Simulation summary

According to r2SCAN, with faces that a learned potential relaxed and DFT didn't, EuRu$_{2}$P$_{2}$ (space group I4/mmm, no. 139) (face: (0 0 1)) has a nanoparticle formation energy ΔE$_{f}$ at a size of 5 nm, using slab models relaxed only with a machine-learned interatomic potential of -0.851 eV/atom.